With r2SCAN, we obtain for an unsupported nanowire of diameter 0.87 nm with its axis along [110], made of cubic CoSi₂ [No. 225] (18 atoms per repeat, as Co6Si12) an average relaxation-induced bond strain with respect to the ideal as-cut geometry of -1.1 % and a greatest width of the nanowire between atomic centres of 7.7 angstrom. With r2SCAN, we obtain for an unsupported nanowire of diameter 0.61 nm with its axis along [100], made of cubic NiSi₂ [No. 225] (12 atoms per repeat, as Ni4Si8) (remark: partly reconstructed from the ideal cut; magnetic here, unlike the bulk, perhaps spuriously) an average relaxation-induced bond strain with respect to the ideal as-cut geometry of 0.1 % and a greatest width of the nanowire between atomic centres of 4.9 angstrom. Calculations on an unsupported nanowire of diameter 0.76 nm with its axis along [100], made of cubic W [No. 229] (9 atoms per repeat) with r2SCAN yield an average relaxation-induced bond strain with respect to the ideal as-cut geometry of -3.2 % and a greatest width of the nanowire between atomic centres of 5.8 angstrom. With r2SCAN, we obtain for an unsupported nanowire of diameter 0.61 nm with its axis along [001], made of tetragonal Al₃Ti [No. 139] (D022 structure, 16 atoms per repeat, as Al12Ti4) (remark: partly reconstructed from the ideal cut; magnetic here, unlike the bulk, perhaps spuriously) an average relaxation-induced bond strain with respect to the ideal as-cut geometry of 4.7 % and a greatest width of the nanowire between atomic centres of 5.2 angstrom. With r2SCAN, we obtain for a free-standing 1.5 nm diameter [100] nanowire of NiSi [Pnma] (76 atoms per repeat, as Ni38Si38) an average relaxation-induced bond strain with respect to the ideal as-cut geometry of -1.1 % and a greatest width of the nanowire between atomic centres of 15.0 angstrom. With r2SCAN, we obtain for an unsupported nanowire of diameter 1.47 nm with its axis along [110], made of cubic Al [No. 225] (30 atoms per repeat) an average relaxation-induced bond strain with respect to the ideal as-cut geometry of -0.3 % and a greatest width of the nanowire between atomic centres of 13.8 angstrom. With PBEsol, we obtain for an unsupported nanowire of diameter 0.55 nm with its axis along [100], made of cubic CoAl [No. 221] (6 atoms per repeat, as Al3Co3) an average relaxation-induced bond strain with respect to the ideal as-cut geometry of -2.1 % and a greatest width of the nanowire between atomic centres of 4.2 angstrom. With r2SCAN, we obtain for a free-standing 1.32 nm diameter [100] nanowire of Nb [Im-3m] (25 atoms per repeat) (remark: magnetic here, unlike the bulk, perhaps spuriously) an average relaxation-induced bond strain with respect to the ideal as-cut geometry of -1.9 % and a greatest width of the nanowire between atomic centres of 12.6 angstrom. Calculations on a free-standing 0.75 nm diameter [100] nanowire of TiSi2 [Fddd] (with a the shortest axis and c the longest, 15 atoms per repeat, as Ti5Si10) with r2SCAN (remark: partly reconstructed from the ideal cut) yield an average relaxation-induced bond strain with respect to the ideal as-cut geometry of 1.9 % and a greatest width of the nanowire between atomic centres of 6.6 angstrom. Calculations on an unsupported nanowire of diameter 1.52 nm with its axis along [110], made of cubic RhAl [No. 221] (58 atoms per repeat, as Al29Rh29) with r2SCAN (remark: magnetic here, unlike the bulk, perhaps spuriously) yield an average relaxation-induced bond strain with respect to the ideal as-cut geometry of -1.0 % and a greatest width of the nanowire between atomic centres of 14.3 angstrom. With PBEsol, we obtain for an unsupported nanowire of diameter 0.98 nm with its axis along [2-1-10], made of hexagonal Co [No. 194] (18 atoms per repeat) an average relaxation-induced bond strain with respect to the ideal as-cut geometry of -1.4 % and a greatest width of the nanowire between atomic centres of 8.7 angstrom. Calculations on an unsupported nanowire of diameter 0.81 nm with its axis along [111], made of cubic Ir [No. 225] (24 atoms per repeat) with r2SCAN (remark: magnetic here, unlike the bulk, perhaps spuriously) yield an average relaxation-induced bond strain with respect to the ideal as-cut geometry of -1.6 % and a greatest width of the nanowire between atomic centres of 7.2 angstrom. With r2SCAN, we obtain for a free-standing 1.26 nm diameter [100] nanowire of WSi2 [I4/mmm] (30 atoms per repeat, as W10Si20) an average relaxation-induced bond strain with respect to the ideal as-cut geometry of -1.1 % and a greatest width of the nanowire between atomic centres of 11.8 angstrom. With r2SCAN, we obtain for an unsupported nanowire of diameter 0.85 nm with its axis along [2-1-10], made of hexagonal WC [No. 187] (16 atoms per repeat, as W8C8) (remark: magnetic here, unlike the bulk, perhaps spuriously) an average relaxation-induced bond strain with respect to the ideal as-cut geometry of -3.3 % and a greatest width of the nanowire between atomic centres of 7.9 angstrom. Calculations on an unsupported nanowire of diameter 0.44 nm with its axis along [10-10], made of hexagonal MoP [No. 187] (6 atoms per repeat, as Mo3P3) with r2SCAN (remark: partly reconstructed from the ideal cut; magnetic here, unlike the bulk, perhaps spuriously) yield an average relaxation-induced bond strain with respect to the ideal as-cut geometry of -2.5 % and a greatest width of the nanowire between atomic centres of 3.3 angstrom. With r2SCAN, we obtain for an unsupported nanowire of diameter 0.46 nm with its axis along [2-1-10], made of hexagonal VSi₂ [No. 180] (6 atoms per repeat, as V2Si4) (remark: magnetic here, unlike the bulk, perhaps spuriously) an average relaxation-induced bond strain with respect to the ideal as-cut geometry of -0.6 % and a greatest width of the nanowire between atomic centres of 3.1 angstrom. With r2SCAN, we obtain for an unsupported nanowire of diameter 1.26 nm with its axis along [100], made of cubic Mo [No. 229] (25 atoms per repeat) an average relaxation-induced bond strain with respect to the ideal as-cut geometry of -1.9 % and a greatest width of the nanowire between atomic centres of 12.0 angstrom. With r2SCAN, we obtain for an unsupported nanowire of diameter 0.95 nm with its axis along [110], made of tetragonal MoSi₂ [No. 139] (24 atoms per repeat, as Mo8Si16) (remark: partly reconstructed from the ideal cut; magnetic here, unlike the bulk, perhaps spuriously) an average relaxation-induced bond strain with respect to the ideal as-cut geometry of -0.8 % and a greatest width of the nanowire between atomic centres of 8.5 angstrom. With r2SCAN, we obtain for an unsupported nanowire of diameter 0.96 nm with its axis along [100], made of cubic IrAl [No. 221] (16 atoms per repeat, as Al8Ir8) an average relaxation-induced bond strain with respect to the ideal as-cut geometry of -1.2 % and a greatest width of the nanowire between atomic centres of 8.5 angstrom. With r2SCAN, we obtain for an unsupported nanowire of diameter 0.56 nm with its axis along [111], made of cubic Au [No. 225] (10 atoms per repeat) (remark: partly reconstructed from the ideal cut) an average relaxation-induced bond strain with respect to the ideal as-cut geometry of -1.4 % and a greatest width of the nanowire between atomic centres of 4.4 angstrom. Calculations on an unsupported nanowire of diameter 1.46 nm with its axis along [110], made of cubic NiAl [No. 221] (58 atoms per repeat, as Al29Ni29) with r2SCAN yield an average relaxation-induced bond strain with respect to the ideal as-cut geometry of -1.0 % and a greatest width of the nanowire between atomic centres of 13.6 angstrom. Calculations on a free-standing 0.8 nm diameter [100] nanowire of CuAl2 [I4/mcm] (21 atoms per repeat, as Al14Cu7) with r2SCAN yield an average relaxation-induced bond strain with respect to the ideal as-cut geometry of -2.1 % and a greatest width of the nanowire between atomic centres of 7.1 angstrom. With r2SCAN, we obtain for an unsupported nanowire of diameter 0.46 nm with its axis along [100], made of cubic Al₃Sc [No. 221] (4 atoms per repeat, as Al3Sc) (remark: magnetic here, unlike the bulk, perhaps spuriously) an average relaxation-induced bond strain with respect to the ideal as-cut geometry of -4.5 % and a greatest width of the nanowire between atomic centres of 2.7 angstrom. Calculations on an unsupported nanowire of diameter 0.75 nm with its axis along [111], made of cubic PtAl [No. 198] (26 atoms per repeat, as Al13Pt13) with r2SCAN (remark: partly reconstructed from the ideal cut) yield an average relaxation-induced bond strain with respect to the ideal as-cut geometry of 3.7 % and a greatest width of the nanowire between atomic centres of 6.7 angstrom. With r2SCAN, we obtain for an unsupported nanowire of diameter 0.85 nm with its axis along [100], made of tetragonal TiAl [No. 123] (indices of the four-atom cell, 14 atoms per repeat, as Al7Ti7) (remark: magnetic here, unlike the bulk, perhaps spuriously) an average relaxation-induced bond strain with respect to the ideal as-cut geometry of -1.9 % and a greatest width of the nanowire between atomic centres of 7.0 angstrom. Calculations on an unsupported nanowire of diameter 1.51 nm with its axis along [110], made of cubic Ag [No. 225] (30 atoms per repeat) with r2SCAN yield an average relaxation-induced bond strain with respect to the ideal as-cut geometry of -0.6 % and a greatest width of the nanowire between atomic centres of 14.2 angstrom. Calculations on an unsupported nanowire of diameter 0.65 nm with its axis along [100], made of cubic CoSi [No. 198] (14 atoms per repeat, as Co7Si7) with r2SCAN (remark: partly reconstructed from the ideal cut; magnetic here, unlike the bulk, perhaps spuriously) yield an average relaxation-induced bond strain with respect to the ideal as-cut geometry of -1.0 % and a greatest width of the nanowire between atomic centres of 5.2 angstrom. With r2SCAN, we obtain for a free-standing 0.62 nm diameter [100] nanowire of TaAs [I41md] (6 atoms per repeat, as Ta3As3) an average relaxation-induced bond strain with respect to the ideal as-cut geometry of 0.9 % and a greatest width of the nanowire between atomic centres of 3.9 angstrom. Calculations on an unsupported nanowire of diameter 0.8 nm with its axis along [111], made of cubic Rh [No. 225] (24 atoms per repeat) with r2SCAN (remark: magnetic here, unlike the bulk, perhaps spuriously) yield an average relaxation-induced bond strain with respect to the ideal as-cut geometry of -2.3 % and a greatest width of the nanowire between atomic centres of 7.4 angstrom. With PBEsol, we obtain for an unsupported nanowire of diameter 0.58 nm with its axis along [111], made of cubic Pt [No. 225] (12 atoms per repeat) an average relaxation-induced bond strain with respect to the ideal as-cut geometry of -2.4 % and a greatest width of the nanowire between atomic centres of 4.3 angstrom. Calculations on a free-standing 1.53 nm diameter [2-1-10] nanowire of Os [P63/mmc] (36 atoms per repeat) with r2SCAN yield an average relaxation-induced bond strain with respect to the ideal as-cut geometry of -1.1 % and a greatest width of the nanowire between atomic centres of 14.5 angstrom. Calculations on an unsupported nanowire of diameter 0.78 nm with its axis along [100], made of cubic ZrN [No. 225] (18 atoms per repeat, as Zr9N9) with r2SCAN yield an average relaxation-induced bond strain with respect to the ideal as-cut geometry of -1.5 % and a greatest width of the nanowire between atomic centres of 6.4 angstrom.